DFT results

According to PBEsol, ZrTiCl4F2 (I4/mmm) (remark: doubtful: the cell and its end members may not have kept one structure) has an energy of mixing from ZrTiF6 and ZrTiCl6 in the Fm-3m structure of -6.237 meV/atom.